Within PBEsol, Fe2C (space group I4/mcm) (at 12 GPa) is found to have a (V − V0)/V0 of -4.004 %.